amorphous InGaZnO4 with 6.9 OH groups/nm², In atom (bonded to 3 C, and to O of the surface) of intact adsorbed InEt3, adsorbed at a surface density of 0.86 × 10¹⁴ per cm²
functional: HSE06 ΔSCF on r²SCAN+rVV10 geometries
remark: its lab check passed, but had no case like this; one small patch, and a learned potential made the glass; the surface is metastable, as it has a lower form
core-level In 3d5/2 binding-energy shift (relative to the substrate's own line): -0.65 eV

bixbyite-phase In2O3(111) after hydroxylation, with 3.4 OH/nm² in bridging positions, surface In atom (bonded to 6 O; 1.2 Å below the surface's top heavy atom; one of 10 alike)
functional: HSE06 ΔSCF on r²SCAN+rVV10 geometries
core-level In 3d5/2 binding-energy shift (relative to the substrate's own line): 0.44 eV